Computed values

PBE0 predicts that α-RbAlF4 [P4/mbm] has a calculated smallest valence-to-conduction band gap at the same k-point of 10.01 eV. HSE06@PBE predicts that Pb7GeO8 [Cm] (at the lattice parameters of Sn7GeO8) has a calculated smallest valence-to-conduction band gap at the same k-point of 1.997 eV. DFT-PBE gives CsKI2 [R-3m] (at 2 GPa) a calculated smallest valence-to-conduction band gap at the same k-point of 4.135 eV. DFT-HSE06 predicts that YTaBr7Cl [P1] (-1.2% isotropic strain within the (100) plane) has a calculated smallest valence-to-conduction band gap at the same k-point of 2.528 eV.